rSCAN run on Y₂GaSi (Pm, No. 6) (remark: doubtful: it includes the strain energy of another functional's geometry) finished: energy of mixing from YGa and YSi in the Cmcm structure = -23.50 meV/atom